According to DFT-r2SCAN, RbNaTiO₃ (space group C2/c) has a per-atom electron population of the occupied Rb(4p) states of 6.0, a mean energy of the filled rubidium 4p states measured from the valence band edge of -9.31 eV, a per-atom electron population of the occupied Ti(3d) states of 2.1, a mean energy of the filled titanium 3d states measured from the valence band edge of -2.26 eV, a per-atom electron population of the occupied O(2p) states of 5.0 and a mean energy of the filled oxygen 2p states measured from the valence band edge of -1.49 eV.
At the r²SCAN+rVV10 level, Cs₂Se₃S₂ (space group C2/m) shows a per-atom electron population of the occupied Cs(5p) states of 6.0, an occupied Cs 5p band centre relative to EF of -8.52 eV, a per-atom electron population of the occupied Se(4p) states of 4.3, an occupied Se 4p band centre relative to EF of -3.01 eV, a per-atom electron population of the occupied S(3p) states of 4.5 and an occupied S 3p band centre relative to EF of -3.20 eV.
According to DFT-r2SCAN, Ba₂Cu₂ThS₅ (space group C2/m) has a per-atom electron population of the occupied Ba(5p) states of 6.0, a mean energy of the filled barium 5p states measured from the valence band edge of -12.89 eV, a per-atom electron population of the occupied Cu(3d) states of 9.7, a mean energy of the filled copper 3d states measured from the valence band edge of -1.85 eV, a per-atom electron population of the occupied Th(6d) states of 2.4 and a per-atom electron population of the occupied Th(5f) states of 0.7.
According to r²SCAN+U, Rb2CeCu3F12 (space group R-3m) has a per-atom electron population of the occupied Cu(3d) states of 9.1, a mean energy of the filled copper 3d states measured from the valence band edge of -2.63 eV, a per-atom electron population of the occupied F(2p) states of 5.6 and a mean energy of the filled fluorine 2p states measured from the valence band edge of -2.76 eV.
At the DFT-r2SCAN level, Zr₅TaGe₄ (space group P4/m) shows a per-atom electron population of the occupied Ge(4p) states of 3.0 and an occupied Ge 4p band centre relative to EF of -3.09 eV.
At the r²SCAN+U level, Cu₃GeF₈ (space group C222) shows a per-atom electron population of the occupied Cu(3d) states of 9.7, an occupied Cu 3d band centre relative to EF of -2.28 eV, a per-atom electron population of the occupied Ge(4s) states of 0.5, an occupied Ge 4s band centre relative to EF of -10.94 eV, a per-atom electron population of the occupied Ge(4p) states of 0.7 and an occupied Ge 4p band centre relative to EF of -8.31 eV.
At the DFT-r2SCAN level, AlZr₆N₄ (space group Cmcm) shows a per-atom electron population of the occupied Al(3p) states of 2.3, an occupied Al 3p band centre relative to EF of -2.33 eV, a per-atom electron population of the occupied Zr(4d) states of 2.7, an occupied Zr 4d band centre relative to EF of -3.10 eV, a per-atom electron population of the occupied N(2p) states of 4.1 and an occupied N 2p band centre relative to EF of -5.13 eV.
At the r²SCAN+rVV10 level, FrLiHgPo₂ (space group Cmme) shows a per-atom electron population of the occupied Hg(5d) states of 9.9, a mean energy of the filled mercury 5d states measured from the valence band edge of -6.79 eV, a per-atom electron population of the occupied Po(6p) states of 5.0 and a mean energy of the filled polonium 6p states measured from the valence band edge of -1.16 eV.
At the DFT-r2SCAN level, BaZr(AsO₄)₂ (space group P-3) shows a per-atom electron population of the occupied As(4p) states of 1.2, a mean energy of the filled arsenic 4p states measured from the valence band edge of -4.47 eV, a per-atom electron population of the occupied O(2p) states of 5.0 and a mean energy of the filled oxygen 2p states measured from the valence band edge of -2.13 eV.
According to r²SCAN+rVV10, Na₂TlPbCl₆ (space group R3) has a per-atom electron population of the occupied Cl(3p) states of 5.5 and a mean energy of the filled chlorine 3p states measured from the valence band edge of -2.56 eV.
According to DFT-r2SCAN, SrRuRhSb₂ (space group I-4m2) has a per-atom electron population of the occupied Sb(5p) states of 3.6 and an occupied Sb 5p band centre relative to EF of -4.05 eV.
According to r²SCAN+rVV10, K3Bi3USe8 (space group R-3m) has a per-atom electron population of the occupied U(5f) states of 2.9, a mean energy of the filled uranium 5f states measured from the valence band edge of -0.57 eV, a per-atom electron population of the occupied Se(4p) states of 4.7 and a mean energy of the filled selenium 4p states measured from the valence band edge of -2.32 eV.
At the r²SCAN+U level, bonattite (CuSO₄·3H₂O) shows a per-atom electron population of the occupied Cu(3d) states of 9.2, a mean energy of the filled copper 3d states measured from the valence band edge of -3.17 eV, a per-atom electron population of the occupied H(1s) states of 0.4, a mean energy of the filled hydrogen 1s states measured from the valence band edge of -7.37 eV, a per-atom electron population of the occupied S(3p) states of 1.2 and a mean energy of the filled sulfur 3p states measured from the valence band edge of -6.03 eV.
According to r²SCAN+U, CaFePuO6 (space group P-31c) has a per-atom electron population of the occupied Fe(3d) states of 5.6, a mean energy of the filled iron 3d states measured from the valence band edge of -5.60 eV, a per-atom electron population of the occupied Pu(6d) states of 1.6, a mean energy of the filled plutonium 6d states measured from the valence band edge of -3.79 eV, a per-atom electron population of the occupied Pu(5f) states of 4.7 and a mean energy of the filled plutonium 5f states measured from the valence band edge of -2.14 eV.
At the DFT-r2SCAN level, AgCdRhCl₆ (space group P-31c) shows a per-atom electron population of the occupied Cl(3p) states of 5.5 and a mean energy of the filled chlorine 3p states measured from the valence band edge of -2.82 eV.
According to DFT-r2SCAN, Y₂Cu₄GaAl₃ (space group P-4m2) has a per-atom electron population of the occupied Y(4d) states of 2.1, an occupied Y 4d band centre relative to EF of -2.14 eV, a per-atom electron population of the occupied Cu(3d) states of 9.7, an occupied Cu 3d band centre relative to EF of -3.53 eV, a per-atom electron population of the occupied Ga(4s) states of 1.1 and an occupied Ga 4s band centre relative to EF of -6.71 eV.